Simulation summary

At the HSE06 + a hydrogenic model with r2SCAN's band mass level, cobalt in an interstitial position (Coᵢ) in β-MoSi₂ (remark: an unsure finite-size correction; a lower state may be missing; less sure for a partly filled d or f shell; this method missed its lab check) shows a (0/−) acceptor level above the valence band of 0.00 eV and a (0/−) acceptor level below the conduction band of 0.54 eV.
According to r2SCAN+rVV10 on rescaled rev-vdW-DF2 geometries, outward diffusion of F at the Al-terminated γ-TiAl(110) surface (indices of the four-atom cell, 1.5 F atoms/nm², from its most stable site up to 2.15 Å deep to that on the surface) (remark: not checked against measurements; the slab may have a lower magnetic state) has an overall barrier height excluding zero-point energy of 0.57 eV.
According to r2SCAN + Boltzmann transport with a constant relaxation time, Fe1 P1 Ta1 in No. 62 (DFT-r2SCAN optimised structure, b_0 < a_0 < c_0) (remark: this method missed its lab check on Hall coefficients for a constant mean free path) has an ordinary R_H at 295 K (H ∥ a, low-field limit, negative if electron-like) of -8.52 ×10⁻¹⁰ m³/C, an ordinary Hall coefficient for B ∥ b and ω_cτ ≪ 1 at 295 K (R_H < 0 for electrons) of 1.15 ×10⁻¹⁰ m³/C, an ordinary part of the weak-field Hall coefficient at 295 K for H//c (R_H < 0 if electron-like) of -12.6 ×10⁻¹⁰ m³/C and an ordinary ⟨R_H⟩ (295 K, B → 0, orientation average) of -6.64 ×10⁻¹⁰ m³/C.
According to rev-vdW-DF2, Sn single atom on pristine 1H-phase TaS₂ monolayer, free-standing (at the first-order saddle point of the penetration path) has a sheet distortion energy (E_dist) of 5.92 eV.
According to r2SCAN, polar orthorhombic (Pca21) Hf₀.₅Zr₀.₅O₂ with Fe on 18.8% of the cation sites and compensating vacancies on 4.69% of the O sites (fully relaxed, one Hf₁₃Zr₁₃Fe₆O₆₁ special quasirandom structure (SQS), single-domain, x_1 along the long axis and x_3 along P, with P referenced to fluorite) (remark: not checked against measurements; an electronic state is unsure) has a piezoelectric tensor element e33 of -1.37 C/m², a piezoelectric tensor element e31 of -1.49 C/m², a piezoelectric tensor element e32 of -1.30 C/m², a piezoelectric tensor element e15 of -0.21 C/m² and a piezoelectric tensor element e24 of 0.57 C/m².
At the r2SCAN level, a Ga atom (bonded to 5 O; 3.79 Å from the defect) at an O vacancy (charge +2; the missing O was bonded to 2 In and 2 Zn; nearest metals In at 2.0 Å, Zn at 2.2 Å, Zn at 2.3 Å, Ga at 3.4 Å and Ga at 3.8 Å) in reduced-density amorphous InGaZnO₄ (ρ = 5.24 g cm⁻³) (remark: not checked against measurements; a learned potential made the glass; includes a lasting rearrangement of the glass; without the cell's charged background, about 0.2 eV higher per unit of positive charge; with the core hole its sign may differ) shows an initial-state ΔBE(Ga 1s) vs. the Ga mean in the defect-free film of 0.32 eV and a Ga 1s binding energy shift in the initial-state approximation, relative to the same atom without the defect of 0.43 eV.
According to harmonic transition-state theory on rev-vdW-DF2, the Ir(CH₂CHCH₂)(CO)₂* fragmentation step giving Ir(CH₂CHCH₂)(CO)* + CO* on an Ir(211) slab (remark: this method missed its lab check on barriers) has a log10 of the forward rate constant in s⁻¹ at 200 °C of 12.4, a log10 of the forward rate constant in s⁻¹ at 300 °C of 12.5, a log10 of the forward rate constant in s⁻¹ at 400 °C of 12.6 and a log₁₀(k_−1/s⁻¹), reverse step, per site with θ = 1 for each reacting adsorbate, T = 300 °C of 6.0.
At the binary-encounter-Bethe (BEB) theory on Hartree-Fock orbitals with an ωB97M-V threshold level, gaseous GeCl(NMe2)2 (name: chlorobis(dimethylamido)germanium) (remark: not checked against measurements; its ionization threshold is unsure) shows a Maxwellian electron-impact ionization rate coefficient at T_e = 2 eV of 6.2e-16 m³/s, a Maxwellian electron-impact ionization rate coefficient at T_e = 3 eV of 4.5e-15 m³/s, a Maxwellian electron-impact ionization rate coefficient at T_e = 5 eV of 2.8e-14 m³/s and a Maxwellian electron-impact ionization rate coefficient at T_e = 10 eV of 1.4e-13 m³/s.
At the HISS level, hydrogen interstitial (H_i) in a-In-Ga-Zn-O with In:Ga:Zn = 3:2:1 (sample #2, 174 atoms) (remark: a learned potential made the glass; not checked against measurements) shows a (+1/-1) transition level below the conduction band minimum (most stable site for each charge state, hydride only for charge -1) of -0.67 eV and an energy separation E_C − E_T for the +1/-1 transition between the lowest-energy sites of the two charge states of -0.11 eV.
According to r2SCAN, an O atom (bonded to 2 In, 1 Ga and 1 Zn; 2.76 Å from the defect) at interstitial H (charge +1; as a hydroxyl; nearest metals Zn at 2.2 Å, Zn at 2.6 Å, In at 2.6 Å, In at 2.7 Å and In at 2.8 Å) in amorphous In-Ga-Zn oxide (In:Ga:Zn = 4:2:3) (remark: such values missed their lab check; a learned potential made the glass) has a C_Q (e²qQ/h) of ¹⁷O of 3.30 MHz and an asymmetry η_Q of the quadrupole coupling tensor of 0.81.
According to r2SCAN+rVV10, a top Hf atom (originally bonded to 6 O) carrying 3 CF3COO (the surface has 3 H on its O atoms) on clean m-HfO₂(1̄11) (in-plane supercell area: 1.31 nm2) (remark: a state may be metastable) has a QTAIM charge of the Hf atom of 2.76 e, a summed ligand Bader charge of -2.35 e, an outward displacement Δz of the hafnium atom of 0.03 Å, a shortest Hf-surface bond distance, d_min of 2.06 Å and a number of surface bonds retained by the Hf atom of 5.
At the ωB97X-D3(BJ) level, gaseous MoH2F3 (name: trifluorodihydridomolybdenum) shows a Hirshfeld charge q(Mo) of 0.84 e, a q_Hirshfeld per H atom of -0.05 e, a minimum Hirshfeld charge on a single F atom of -0.27 e, a maximum F partial atomic charge (Hirshfeld) of -0.23 e, an unpaired spin population on molybdenum from Hirshfeld analysis of 0.85 and a Hirshfeld atomic spin population of each H of 0.00.
According to RPBE + defect scattering theory, a substitutional tungsten impurity (W_Cu) in Cu in No. 225 has a residual resistivity per atomic percent in the dilute limit of 18.1 μΩ cm per at.%.
According to r2SCAN+rVV10, Ce-doped antipolar orthorhombic Pbca Hf₀.₅Zr₀.₅O₂ with 18.8% of the cation sites occupied by Ce (σ = 0, single SQS configuration, Hf₁₃Zr₁₃Ce₆O₆₄) has an effective CN of Ce of 6.8, a mean bond length of cerium atoms of 2.272 Å, an effective CN of Hf of 6.8, a mean bond length of hafnium atoms of 2.142 Å, an effective CN of Zr of 6.8 and a mean bond length of zirconium atoms of 2.156 Å.
According to ωB97X-D3(BJ), gaseous SnMe3(acac)⁻ (doublet, anion of: (acetylacetonato)trimethyltin) has a θ_min(C–Sn–O) of 84 °, a largest ∠C–Sn–O of 169 ° and an O-Sn-O bond angle of 85 °.
According to r2SCAN+rVV10, a 4-layer stack of WSe2 in AbA BcB AbA BcB stacking (sites lettered from the bottom, anions in capitals, doped by two symmetric gates, carriers at 300 K, atoms held fixed, steps are vacuum above minus below, each extrapolated to the plane midway between the outermost atoms) (remark: this method missed its lab check) has an electrostatic potential step Δφ at a 2D hole density of 3×10¹³ cm⁻² of -32.6 mV, an electrostatic potential step Δφ at a 2D hole density of 1×10¹³ cm⁻² of -50.4 mV, an electrostatic potential step Δφ at a 2D hole density of 0.3×10¹³ cm⁻² of -49.5 mV, a potential step at zero carrier density of -47.2 mV, a potential step at an n-type carrier density of 0.3×10¹³ cm⁻² of -47.9 mV and a potential step at an n-type carrier density of 1×10¹³ cm⁻² of -43.0 mV.
According to optB88-vdW//r2SCAN+rVV10, the reaction [C5H14NSi]* + Hf(NMe2)4 → NMe2* + [C5H14NSi]Hf(NMe2)3* (Hf(NMe2)4 = tetrakis(dimethylamido)hafnium) at a full inhibitor layer of (dimethylamino)trimethylsilane (bound by SiMe3(NMe2) → SiC5H14N* + ½ H2; 2.0 per nm²) on bare W(110) (1.48 nm² cell) (remark: not checked against measurements) has an E_TS relative to the separated reactants of 1.67 eV, an activation energy E_a referenced to the adsorbed state of 2.56 eV and a reaction energy from the separated reactants to the adsorbed products of 0.10 eV.
At the ωB97M-V/SMD//B3LYP-D4 level, the scission of the Si-N bond of Si(NH₂)₂F-NHSiH₃ (a Si3N4 model cluster) by HF₂⁻ in aqueous solution (explicit solvation by 4 further H2O, 1 mol dm⁻³ etchant, by an associative mechanism) (remark: this method missed its lab check) shows a Gibbs free energy of the reactant complex relative to the separated reactants at 25 °C of 21.8 kJ/mol, a free energy of TS1 (Si–F formation with H transfer) relative to the isolated reactants at 25 °C of 34.7 kJ/mol, a G(first intermediate, adduct) − G(separated reactants) at 25 °C of 6.7 kJ/mol, a relative free energy of the second transition structure (H transfer) at 25 °C, with the sum of the isolated reactants set to zero of 11.4 kJ/mol, a Gibbs free energy of the second intermediate (adduct) relative to the separated reactants at 25 °C of -31.1 kJ/mol and a relative Gibbs energy of the third transition state (Si-F bond formation, 25 °C, separated reactants = 0) of 12.1 kJ/mol.
At the PBE0-D3(BJ)//ωB97X-D3(BJ) level, gaseous TaCl(NH2)⁺ (triplet, cation of: amidochlorotantalum) (remark: the singlet is spin-contaminated, so the true gap is probably about twice this; a ground state's spin is unsure) shows a singlet–triplet electronic energy gap (E_S − E_T) of 0.14 eV.
According to r2SCAN+rVV10 on rescaled rev-vdW-DF2 geometries, Al in place of one Ni atom 4.2 Å below the Al/Ni-terminated NiAl(110) surface (remark: the same calculation in rev-vdW-DF2 missed its lab check on pure metals) has an Al-for-Ni substitutional energy E_subst (reference states: pure solid Al, pure ferromagnetic solid Ni) of 1.69 eV.
According to HSE06, an indium monovacancy (V_In) in c-In₂O₃ (charge -2, spin 1/2, on the In site with 6 O at a mean 2.19 Å, about C1 symmetry, nucleus: In with 6 O at 2.07 to 2.28 Å, 2.28 Å from the atom with the most spin) (remark: this charge is never the stable one) has an e²Qq/h of ¹¹⁵In of -123 MHz, an asymmetry of the EFG tensor of 0.41, a net spin within the atom's Voronoi cell of -0.006 electrons, a s-orbital spin population in the atom's PAW sphere of -0.005 electrons, a p-projected spin magnetization within the atom's PAW sphere of -0.005 electrons and a N_d↑ − N_d↓ in the atom's PAW sphere of 0.001 electrons.
At the ωB97M-V//ωB97X-D3(BJ) level, the gas-phase dissociation ZrCl4(PMe3) → ZrCl4 + PMe3 (remark: not checked against measurements) shows a BDE at 0 K of 1.02 eV.
At the DD-PBE0 on HSE06 geometries level, iron in an interstitial position (Feᵢ) in alpha-Al₂O₃ in No. 167 (charge +3, spin 1/2, about Ci symmetry, nucleus: Al with 6 O at 1.80 to 1.97 Å and 1 Fe at 2.27 Å, 2.27 Å from the atom with the most spin, mean of 2 alike) shows a quadrupole coupling constant C_Q(²⁷Al) of -1.47 MHz and a net spin within the atom's Voronoi cell of -0.001 electrons.
According to scalar-relativistic CCSD(T), an isolated pair of neutral Li and Lu atoms (lowest electronic state found, relative to the separate atoms) (remark: not checked against measurements) has a pair potential V(r) at r = 0.9 Å of 49.79 eV, a pair potential V(r) at r = 1 Å of 32.81 eV, a pair potential V(r) at r = 1.1 Å of 21.79 eV, a pair potential V(r) at r = 1.2 Å of 14.63 eV, a pair potential V(r) at r = 1.3 Å of 9.973 eV and a pair potential V(r) at r = 1.4 Å of 6.926 eV.
According to rev-vdW-DF2, CCHCCHCO adsorbed on Rh(111) (remark: this method missed its lab check) has a ΔE_form with CH₄, H₂O and H₂ gases as the energy reference of 5.59 eV.
At the B2GP-PLYP-D3(BJ)//ωB97X-D3(BJ) level, the gas-phase ion-pair formation e⁻ + SnCl4(PH3) → SnCl3(PH3)⁺ + Cl⁻ + e⁻ (remark: not checked against measurements) shows a 0 K thermochemical threshold energy of 6.79 eV.
At the PBE0-D3(BJ)//ωB97X-D3(BJ) level, gaseous Mo(OMe)3⁻ (triplet, anion of: trimethoxomolybdenum) (remark: the singlet is spin-contaminated, so the true gap is probably about twice this) shows a singlet–triplet electronic energy gap (E_S − E_T) of 0.41 eV.
According to vdW-DF2, tricarbonyl(1,3-cyclohexadiene)ruthenium adsorbed on bare Ru(0001) (coverage 0.99 per nm², reacted: split into RuC8H8O2 (on Ru) and CO (on Ru), 1 Ru-C bond opened) (remark: the same calculation in r2SCAN+rVV10 missed its lab check; other products may be lower) has a ΔE_ads, reactive, from the gas phase (exothermic < 0) of -2.14 eV.
According to PBE0-D3(BJ), gaseous WO2 has a molecular dipole moment of 3.60 D, a HOMO level of -6.95 eV, a computed energy gap between the HOMO and LUMO of 3.68 eV, a zero-point energy (ZPE) of 14.7 kJ/mol and a standard entropy S° at 298 K of 273 J/(mol K).
According to ωB97M-V/SMD//B3LYP-D4, the aqueous cleavage of the Zn-O bond of Zn(OH)(H2O)2-OIn(OH)2(H2O) (a cluster model of an oxide of In, Ga, Zn or Sn, such as IGZO or ITO) by F⁻ (extra explicit waters: 3, etchant: 1 M, path: new group binds to the metal first) (remark: this method missed its lab check; includes the metal's uptake of water; the metal may hold too few waters; forms with a further bridge, which can be much lower, were left out) has a Gibbs free energy of the reactant complex relative to the separated reactants at 25 °C of 7.7 kJ/mol, a relative Gibbs energy of TS1 (Zn-F formation, 25 °C, separated reactants taken as zero) of 19.2 kJ/mol, a relative free energy of the pre-cleavage intermediate carrying a new non-aqua ligand on the metal (25 °C, sum of isolated reactants set to zero) of -7.5 kJ/mol, a Gibbs free energy change ΔG on going from the separated reactants to the second TS (Zn–O scission) at 25 °C of 27.1 kJ/mol and a ΔG_PC relative to isolated reactants (T = 25 °C) of 21.0 kJ/mol.
According to HSE06 on r2SCAN geometries, a Ga atom (bonded to 4 O at 1.79 to 1.87 Å) in amorphous In-Ga-Zn oxide (In:Ga:Zn = 1:1:4) (defect-free, quenched sample 1) (remark: such values missed their lab check; a learned potential made the glass) has a ⁷¹Ga quadrupolar coupling constant C_Q of -14.3 MHz.
At the a collision-limit estimate on r2SCAN-D4//PBE0-D3(BJ) level, the gas-phase reaction GeH3(iPr) → GeH3 + iPr (remark: not checked against measurements) shows a log10 of the upper-bound first-order rate constant (s⁻¹) in the high-pressure limit at 200 °C of -10.5, a log10 of the upper-bound first-order rate constant (s⁻¹) in the high-pressure limit at 300 °C of -5.4 and a log10 of the upper-bound first-order rate constant (s⁻¹) in the high-pressure limit at 400 °C of -1.8.